DFT results

r²SCAN predicts that PtRhSnO6 [P42nm, No. 102] has an energy above the convex hull of 48 meV/atom, a cohesive energy per atom of 4.59 eV/atom, a theoretical density of 8.49 g/cm3 and a formation energy with SOC of -1.113 eV/atom.

r²SCAN predicts that La8Ti [I4/mmm, No. 139] has a normalized volume derivative of the magnetic moment, (V/M)(dM/dV) of 1.47 and a modulus of hydrostatic compression of 25.9 GPa.